First-principles data

LaRh2Zn3 [#191] by DFT-r2SCAN -> La 5d partial density of states at the Fermi level per eV per La atom 0.93, La 4f partial density of states at the Fermi level per eV per La atom 0.057, Rh 4d partial density of states at the Fermi level per eV per Rh atom 0.39, Zn 3d partial density of states at the Fermi level per eV per Zn atom 0.016
Ag6Ca2P5 [#139] by DFT-r2SCAN -> Ca 3d partial density of states at the Fermi level per eV per Ca atom 0.065, Ag 4d partial density of states at the Fermi level per eV per Ag atom 0.058, P 3p partial density of states at the Fermi level per eV per P atom 0.29
AuHfZn2 [#216] by DFT-r2SCAN -> Hf 5d partial density of states at the Fermi level per eV per Hf atom 0.59, Au 5d partial density of states at the Fermi level per eV per Au atom 0.092, Zn 3d partial density of states at the Fermi level per eV per Zn atom 0.008
AuPbPr [#194] by DFT-r2SCAN -> Pr 5d partial density of states at the Fermi level per eV per Pr atom 0.61, Au 5d partial density of states at the Fermi level per eV per Au atom 0.071, Pb 6s partial density of states at the Fermi level per eV per Pb atom 0.016, Pb 6p partial density of states at the Fermi level per eV per Pb atom 0.14